Computed values

Crystal & Symmetry & System & Theory & Result \\
\hline
neodymium monosulfide (NdS) & Fm-3m & +1.2% uniaxial strain parallel to [001] & PBEsol & DOS within ~0.2 eV of EF 1.724 states/eV per atom; ⟨vF⟩ 1.511 10⁵ m/s; DOS spin polarization near EF 85.63 %; max. atomic spin moment ms 3.709 Bohr magnetons \\
ordered W0.5Mo0.5S2 & P-6m2 & ε_biax = +3% in the (0001) plane, all other strains zero & PBE+D3(BJ) & strain energy 26.56 meV per atom; mean in-plane stress (negative in compression) 7.910 GPa \\
BiLiOS & P4/nmm & - & LDA & mh* (harmonic average over directions) 0.856 m_e; modulus of rigidity (Hill average) 43.29 GPa; Hill-averaged Young's modulus 109.9 GPa; single-crystal elastic constant C11 159.3 GPa; single-crystal elastic constant C12 68.48 GPa \\
gallium aluminum antimonide Ga2AlSb3 & P3m1 & - & GW (G0W0 from LDA) & calculated band gap 0.89 eV \\
MgCd2HgTe4 & Pm & +3.38% shear strain between [010] and [100] & LDA & avg. NN distance rNN 2.769 Å; d_min(Mg–first shell) 2.752 Å; maximum distance from Mg to its first-shell neighbors 2.769 Å \\
Hg2AsBr & R3m & - & PBE+D3(BJ) & minimum optical phonon frequency ω_min at the Γ point (imaginary modes negative) 13.98 cm-1 \\
chromium titanium tantalum nitride CrTiTaN3 & P-3m1 & - & PBEsol & magnetic moment per atom 0.33 μB/atom \\
lanthanum iron aluminum oxide La2FeAlO6 & R-3 & - & PET-OMat-S (machine-learned potential) & volume per atom 11.5 Å^3/atom \\